At the r2SCAN+D3(BJ)-ATM level, the (100) surface of HfGeSe (P4/nmm) (7.4 Å film) shows a conduction band minimum below the vacuum level of 4.50 eV. According to r2SCAN+D3(BJ)-ATM, ordered In0.8Al0.2P0.6Sb0.4 (I-4m2) has an orientationally averaged effective hole mass (harmonic average) of 0.150 m_0. At the rVV10 level, Nb3S8W (Cm) shows an a-axis lattice constant of 5.772 Å, a cell parameter along the b axis of 3.331 Å and a c lattice constant of 24.51 Å. According to r2SCAN, V8Ru (I4/mmm) has an average volume per atom of 13.2 A^3/atom. At the BEEF-vdW level, Pd4Rh (R-3m) shows a DOS within ~0.4 eV of EF of 1.718 states/eV per atom. According to MACE-MPA-0 (machine-learned potential), Ba2NiO6Pt (P3m1) (remark: doubtful) has an average volume per atom of 14.6 A^3/atom. At the optPBE-vdW level, Sn_{Zn}⁰ in Rh2Sn4Zn (R-3m) (28 atoms/cell) shows a DOS within ~0.4 eV of EF of 0.430 states/eV per atom. According to r2SCAN+rVV10, FeGeRuTi(110) surface (F-43m) (t_film = 6.2 Å) (remark: doubtful) has an E_surf of 2.50 J m-2. At the PBEsol level, C3Hf5N4Zr2 (Cm) shows a DOS within ~0.4 eV of EF of 0.239 states/eV per atom. At the HSE06 level, the (100) surface of BaGa3Al (I4mm) (11.4 Å film) (remark: doubtful: it includes the strain energy of another functional's geometry) shows an E_surf of 0.76 J m-2. According to PBEsol+DMFT, AlCoCuNi(110) surface (F-43m) (t_film = 4.0 Å) has a theoretical band gap Eg of 0.00 eV. At the HSE06 level, Zn_{Au} in AuBi6Pd3Sb2 (R-3) (1 of 4 replaced) shows a substitutional energy of 0.49 eV. At the r2SCAN-L level, Al2AuCa2Ge2Pd (Pm) shows a DOS within ~0.4 eV of EF of 0.316 states/eV per atom. According to r2SCAN+D3(BJ)-ATM, Ta_{W} in hafnium tungstate (P-3m1) (1 of 6 replaced) has a net spin magnetisation per cell of 1 μ_B and a largest on-site spin moment of 0.587 μ_B. At the r2SCAN level, a vanadium substitutional on Mo in monoclinic double perovskite CaMoO6Sr2 (1 of 4 replaced) shows an a-axis lattice constant of 5.732 Å, a cell parameter along the b axis of 5.860 Å, a c lattice constant of 9.953 Å, a mean distance between the dopant and its 6 nearest neighbours of 1.879 Å and a volumetric strain based on volume per atom of -0.743 %. At the r2SCAN level, Cl_{Cu}⁰ in bandylite (BClCuH4O4) (supercell size: 44 atoms, reference: pure elements) shows a defect formation energy of 5.54 eV. At the r2SCAN+D3(BJ)-ATM level, V_{Ca}⁰ in CaCu4Mg2 (I4/mmm) (28 atoms/cell) shows a DOS within ~0.4 eV of EF of 0.341 states/eV per atom. At the PET-OMat-S (machine-learned potential) level, Cu4NiPd (P4/mmm) shows a VRH shear modulus G of 49.83 GPa, an E_Hill of 135.3 GPa, a C11 of 225.9 GPa, a C12 of 99.75 GPa, a C13 of 150.8 GPa and a C33 of 172.1 GPa. At the r2SCAN level, the (110) surface of CaLa2Cu3 (P4/mmm) (10.0 Å film) shows a DOS within ~0.2 eV of EF of 0.854 states/eV per atom. According to HSE06, the (010) surface of NbW2Mo3 (Cmmm) (14.2 Å film) has a theoretical band gap Eg of 0.00 eV. According to r2SCAN, Mo_{Co} in D019 Co3W (P63/mmc) (1 of 18 replaced) has a DOS within ~0.4 eV of EF of 0.668 states/eV per atom, a spin polarization near the Fermi level of -11.63 %, a net spin magnetisation per cell of 10.19 μ_B and a largest on-site spin moment of 1.025 μ_B. According to rVV10, AuCu2Rh(110) surface (P4/mmm) (t_film = 5.8 Å) has an E_vac − EF of 5.25 eV. According to r2SCAN, Cd5HgS3Te3 (Cm) has an average distance between Te and its 4 nearest neighbours of 2.809 Å. At the PBEsol level, V_{In}⁰ (site 2 of 5) in ordered In0.875Ga0.125P0.75Sb0.25 (Cm) (supercell size: 32 atoms, reference: pure elements) shows a defect formation energy of 2.50 eV.